First-principles data

Aluminum on the indium site (AlIn) in copper indium chloride (CuInCl₄) (space group I-4) (20% Al) was studied in r²SCAN, where its cell length c equals 10.66 angstrom and its average nearest-neighbor distance at the 4-coordinate dopant site equals 2.155 angstrom. Manganese on the cobalt site (MnCo) in intermetallic IrCo₂Ni (space group P4/mmm) (25% Mn) was studied in r²SCAN, where its cell length c equals 3.680 angstrom, its average nearest-neighbor distance at the 12-coordinate dopant site equals 2.576 angstrom and its per-atom volume change ΔV/V_0 equals 1.851 %. Within r2SCAN+rVV10, Zn substituting for Hg in HgInCl (space group I4/mmm) (25% Zn) is found to have a cell length c of 17.57 angstrom and a per-atom volume change ΔV/V_0 of -5.372 %. Within HSE06, Al substituting for Bi in tetragonal zircon BiVO4 (1 in 6) is found to have a cell length c of 6.312 angstrom and a per-atom volume change ΔV/V_0 of 3.301 %. Indium on the zinc site (InZn) (next to 8 Ni) in intermetallic ZrNi₃Zn₂ (space group P-3m1) (25% In) was studied in r²SCAN (remark: doubtful), where its cell length c equals 10.42 angstrom. potassium mercury bismuth arsenide (KHg₄BiAs₂) (space group P4mm) was studied in GGA-PBEsol (remark: doubtful), where its cell length c equals 7.779 angstrom. Iodine on the tellurium site (ITe) (site 1 of 3) in hafnium titanium telluride (Hf₂TiTe₆) (space group P-3m1) (1 in 24) was studied in r2SCAN+D3(BJ) (remark: doubtful), where its cell length c equals 20.14 angstrom. Bromine on the fluorine site (BrF) in potassium silver zirconium fluoride (KAgZrF₆) (space group P312) (8.33% Br) was studied in GGA-PBEsol, where its cell length c equals 5.603 angstrom, its mean distance between the dopant and the closest atom equals 2.491 angstrom and its per-atom volume change ΔV/V_0 equals 5.459 %.